Computed values

Compound & Theory & Temperature coefficient of the phonon-limited resistivity at room temperature [% per K] \\
\hline
NiAs-type SnPt & PBEsol & 0.34 \\